When the (001) facet of tetragonal rutile SnO$_{2}$ (9.6 Å thick) is calculated with GGA-PBEsol, the ionization energy is 6.59 eV. As measured, SnO2 (P42/mnm) has an ionisation energy of 8.6 eV.
We ran r2SCAN+SOC on the (110) facet of cubic Th [Fm$\bar{3}$m] (5.3 Å thick) and found that its density of states within about 0.2 eV of the Fermi level is 1.871 states/eV per atom.
When the (110) surface of chalcopyrite CuGaSe2 [I-42d] (6.0 Å film) is calculated with HSE06+D3(BJ), the electron affinity is 4.43 eV. When CuGaSe2 (I-42d) is measured, the electron affinity is 4 eV.
We ran GGA-PBEsol on Al4AsP3O16 [I-4] and found that its mean electron mass is 0.77 m_e.